Calculated properties

Mo(110)/m-HfO$_{2}$(010)/Mo(110) stack with an interstitial O, 6.2 Å from the electrode's outer plane at interface 1, in the monoclinic HfO2, 9.4×10¹³ per cm² by LAK (remark: one site in one model; the defect moves or rebonds away from this site; only one void was searched; not checked against measurements) -> E^f at E$_{F}$ of the metal electrode, vs. O$_{2}$ molecules -3.96 eV